Simulation summary

## Na6CO (P-6m2)
MACE-MPA-0 (machine-learned potential) results
energy of formation: 0.10 eV per atom